{"formula": "Mg2Ag(001) surface", "sg": "I4/mmm", "case": "d_slab = 20.2 Å", "xc": "WC", "remark": "doubtful: it includes the strain energy of another functional's geometry", "surface energy γ [J/m^2]": 0.76}
{"formula": "TiNbC2(10-10) surface", "sg": "R-3m", "case": "d_slab = 4.5 Å", "xc": "PET-MAD-S 1.6 (machine-learned potential)", "surface energy γ [J/m^2]": 4.12}